Simulation summary

compound, space group, system, functional, energy in PBEsol above the mixture of its competing phases [meV per atom]
HfMgPd, "P4/nmm, tetragonal", compare: mixture, PBEsol against the same mixture relaxed again, -14
BaBi2, "P2_1/m, monoclinic", compare: mixture, PBEsol against the same mixture relaxed again, -11
In3Se4, "R-3m, rhombohedral", compare: mixture, PBEsol against the same mixture relaxed again, -8
chalcopyrite As2GeMg, -, compare: mixture, PBEsol against the same mixture relaxed again, 35
TiNi6Zn, P4/mmm, compare: mixture, PBEsol against the same mixture relaxed again, -1
GaGd2O7Sb, "Imma, orthorhombic", compare: mixture, PBEsol against the same mixture relaxed again, -4